According to HSE06 hybrid DFT, Fr2MoOI5 [I4mm] (uniaxial [110] strain of -1.5%) (remark: not the ground state) has a lattice constant a of 8.307 Å, a lattice constant c of 11.82 Å, a density of 4.855 g/cm³, a mean distance to the nearest neighbour of 2.859 Å, a shortest distance from Fr to its first shell of neighbours of 4.144 Å and a longest distance from Fr to its first shell of neighbours of 4.284 Å.
At the DFT (PBEsol) level, Ba3CaFeRuO9 [P3m1] (remark: doubtful: two programs disagree under PBEsol) shows a net magnetic moment of 0.00 μB per atom.